MnNb4Te4 (Ibam) by r²SCAN+rVV10 => density 6.56 g/cm³, energy above competing phases -1 meV/atom, cohesive energy 4.99 eV/atom, states at Fermi level 0.26 per eV per atom
La1 N4 Ta5 (C2/m, No. 12) by r²SCAN => density 13.20 g/cm³, energy above competing phases 65 meV/atom, cohesive energy 7.45 eV/atom, states at Fermi level 0.29 per eV per atom